Compound	Space group	Functional	E_f [eV per atom]
tetragonal Th3MnSb4N2	P4/nmm, No. 129	r²SCAN	-1.22